Calculated properties

PBEsol Born charges run on diamond(111) with one C–H bond at each surface C atom, cell's unreacted C-H bonds (11, held in place) around the step C-H* + MoO2Cl2 → C-MoO2Cl* + HCl, in-plane cell area of 0.9 nm² (remark: not checked against measurements; rough, from few k-points) finished: summed infrared intensity of their stretches (before the step, field normal to the surface) = 141 km/mol
PBEsol Born charges run on (101) surface of α-cristobalite SiO2 with 4.9 Q³ silanols/nm², cell's unreacted O-H bonds (5, held in place) around the step O-H* + SiH2I2 → O-SiH2I* + HI, in-plane cell area of 1.6 nm² (remark: not checked against measurements; rough, from few k-points) finished: summed infrared intensity of their stretches (before the step, field normal to the surface) = 34 km/mol
PBEsol Born charges run on (0001)-oriented β-Si3N4 with 6.0 NH2 and 6.0 NH surface species per nm², cell's unreacted N-H bonds (16, held in place) around the step N-H* + Hf(NEtMe)4 → N-Hf(NEtMe)3* + HNEtMe, in-plane cell area of 1.5 nm² (remark: not checked against measurements; the product may have lower forms; rough, from few k-points) finished: summed infrared intensity of their stretches (after the step, field normal to the surface) = 157 km/mol
PBEsol Born charges run on Si (001) (2×1 phase, H-capped elsewhere), cell's unreacted Si-H bonds (14, held in place) around the step Cl* + H* → HCl(g) (with both atoms from the first of two neighbouring top atoms that aren't dimerised (SiH-Cl and SiH-H); each site atom also has an outer H), in-plane cell area of 2.4 nm² (remark: not checked against measurements; rough, from few k-points) finished: summed infrared intensity of their stretches (before the step, field normal to the surface) = 169 km/mol
PBEsol Born charges run on Ge(110) slab with H atoms on the remaining surface sites, cell's unreacted Ge-H bonds (9, held in place) around the step SiH3* → SiH* + H2(g) (at two bonded surface atoms (Ge-SiH3 and Ge-H)), in-plane cell area of 1.4 nm² (remark: not checked against measurements; the product may have lower forms; rough, from few k-points) finished: summed infrared intensity of their stretches (after the step, field normal to the surface) = 104 km/mol
PBEsol Born charges run on hydroxyl-covered (0001) face of alpha-Al2O3 with 15.3 bridged OH groups/nm², cell's unreacted O-H bonds (18, held in place) around the step O-H* + SiH2Cl2 → O-SiH2Cl* + HCl, in-plane cell area of 1.4 nm² (remark: not checked against measurements; rough, from few k-points) finished: summed infrared intensity of their stretches (before the step, field normal to the surface) = 109 km/mol
PBEsol Born charges run on AlN(10-10), with one NH2 on each top Al and one H on each top N, cell's unreacted N-H bonds (12, held in place) around the step N-H* + SiMe3(NMe2) → N-SiMe3* + HNMe2, 0.9 nm² cell (remark: not checked against measurements; rough, from few k-points) finished: summed infrared intensity of their stretches (before the step, field normal to the surface) = 95 km/mol
PBEsol Born charges run on Si0.5Ge0.5(100)-(2×1), with one H on each dimer atom, cell's unreacted Si-H bonds (1, held in place) around the step Si-H* + Hf(NMe2)4 → Si-Hf(NMe2)3* + HNMe2, 1.2 nm² cell (remark: not checked against measurements; one random arrangement of the alloy; rough, from few k-points) finished: summed infrared intensity of their stretches (before the step, field normal to the surface) = 13 km/mol